First-principles data

Ga3As2N [Cmc21] | PET-MAD-S 1.6 (machine-learned potential) | average volume per atom: 18.2 Å^3/atom
TaNb₅N₆ [P6̄] | PBEsol | ΔEf: -1.35 eV atom⁻¹
Ta2AsP [Imm2], (100) surface, 10.1 Å film | PBE | DOS within ~0.2 eV of EF: 0.441 states/eV per atom
ordered Rb₀.₅Na₀.₅O [Pmmn] | MACE-MPA-0 (machine-learned potential) | average volume per atom: 18.4 Å^3/atom
Ca₃Cu₂O₄Cl₂ [I4/mmm] | LDA | DOS within ~0.4 eV of EF: 0.151 states/eV per atom
Zn₃GeO₄ [R3m] | HSE06 | computed minimum direct band gap: 2.031 eV
BaZrPI [R3m] | PBEsol | average volume per atom: 28.1 Å^3/atom
Sr₂CuAsO₆ [Fm3̄m], Sn dopant on an As site, 1 in 4 | PBEsol | DOS within ~0.4 eV of EF: 0.512 states/eV per atom